Calculated properties

SnMgSb2O8 (C2/m)
functional: MACE-MPA-0+D3(BJ) (machine-learned potential)
ΔEf: -1.72 eV/atom

Ga2Sb4N3P3 (P3m1)
functional: HSE06
remark: doubtful: it includes the strain energy of another functional's geometry
ΔEf: 0.36 eV/atom

Zr2Sn2S5Se3 (P3m1)
functional: r2SCAN+D3(BJ)
ΔEf: -1.13 eV/atom

Al3CuP2S2 (P-4m2)
functional: HSE06
ΔEf: -0.85 eV/atom

TiHfN (P4/nmm)
functional: BEEF-vdW
ΔEf: -1.18 eV/atom

C12H10Cl2ZnN2O4 (P-1)
functional: HSE06+D3(BJ)
ΔEf: -0.43 eV/atom

In3Ga3AsP5 (Pm)
functional: r2SCAN
ΔEf: -0.35 eV/atom

CoWZrSi2 (I-4m2)
functional: LDA
remark: doubtful: it includes the strain energy of another functional's geometry
ΔEf: -0.42 eV/atom

RuKO3 (Pm-3m)
functional: PBEsol
ΔEf: -1.25 eV/atom

TaTcIrGa (P42/mmc)
functional: PET-OMAD-S (machine-learned potential)
ΔEf: -0.43 eV/atom

Cd5SeTe4 (I-4m2)
functional: MACE-MPA-0 (machine-learned potential)
ΔEf: -0.51 eV/atom

Sn2Cu2Ce (I4/mmm)
functional: PET-OMat-S (machine-learned potential)
ΔEf: -0.35 eV/atom